compound & symmetry & system & method & remark & result \\
\hline
orthorhombic CdHg3ZnS5 & No. 44 & at 2 GPa & LDA & - & volume 23 Å³ per atom \\
chalcopyrite CdGeAs2 & I-42d & +1.2% shear strain between [001] and [110] & r2SCAN & - & energy relative to the unstrained cell 0.481 meV/atom; shear stress 0.508 GPa \\
rhombohedral InGa4P4Sb & No. 160 & at the lattice parameters of InGa4As4Sb & HSE06 & doubtful & calculated band gap 0.2 eV \\
WAl2 & Cmcm & at 6 GPa & r2SCAN & without LO-TO splitting & highest zone-center phonon 448 cm⁻¹ \\
W2CoRh & Pmm2 & - & PET-OMat-S (machine-learned potential) & - & shear modulus (Hill average) 100.8 GPa; Young's modulus (Hill average) 268.5 GPa; Poisson's ratio (Hill average) 0.332; longitudinal speed of sound in a polycrystal 5.078 km/s; transverse speed of sound in a polycrystal 2.545 km/s; elastic Debye temperature 351.6 K \\
cubic TiTaCr4 & No. 216 & - & LDA & - & volume 13 Å³ per atom \\
monoclinic Ca2Os2Ge2C & No. 12 & +3.6% shear, axes [010] and [001] & PBEsol & without LO-TO splitting & highest zone-center phonon 947 cm⁻¹ \\
tetragonal AlLa2Y & No. 119 & - & HISS & - & calculated band gap 0.0 eV \\